compound, space group, functional, net magnetization [μB/atom]
B₆CaCoMn, "Imm2, orthorhombic", DFT (r2SCAN), 0.0